PET-OMat-S (machine-learned potential) run on Al2RuTi [#216], at a pressure of 12 GPa finished: volume = 13.7 Å³/atom
HSE06 hybrid DFT run on MnAu5 [P-62m], at 6 GPa finished: volume = 16.7 Å³/atom
RS-DDH run on AlKGeO4 [#82] finished: calculated direct gap E_g,dir = 8.178 eV
HSE06+BSE run on Na2CN2 [#12] finished: E_b^exc of the direct-exciton ground state = 1.290 eV, refractive index at 589 nm including excitonic effects = 1.826